Simulation summary

tetragonal intermetallic Pd$_{2}$CdGa in P4/mmm by PBEsol with the coupling to phonons → electronic specific heat coefficient γ 4.89 mJ/(mol K²)
CaNi2As2 in I4/mmm by PBE → density 6.07 g/cm^3, ΔE vs. competing phases -36 meV/atom, cohesive energy E$_{c}$ 4.14 eV per atom, DOS at the Fermi level 0.50 per eV per atom